Computed values

Compound  System  Theory  Remark  Total electron-impact ionization cross section Q_ion(10 eV) [Å²]  Total electron-impact ionization cross section Q_ion(12 eV) [Å²]  Total electron-impact ionization cross section Q_ion(15 eV) [Å²]  Total electron-impact ionization cross section Q_ion(20 eV) [Å²]  Total electron-impact ionization cross section Q_ion(30 eV) [Å²]  Total electron-impact ionization cross section Q_ion(50 eV) [Å²]
gaseous PtBr2(CO)  name: dibromo(carbonyl)platinum  binary-encounter-Bethe (BEB) theory on Hartree-Fock orbitals with an ωB97M-V threshold  not checked against measurements; Hartree-Fock's electronic state may differ from DFT's  0.0571  0.648  2.64  5.99  10.6  14.2